{"formula": "tetragonal LaCe2GeN5", "sg": "I4/mcm, No. 140", "xc": "r2SCAN shifted to the HSE06 gap", "calculated offset of the absorption onset above the band gap [eV]": 0.17, "energy at which direct absorption first reaches 10 per micrometre [eV]": 2.33, "α at 589 nm (direct transitions only) [per μm]": 2.3, "ideal solar conversion efficiency of a 0.5 micron thick PV cell without phonon-assisted absorption [%]": 20.4}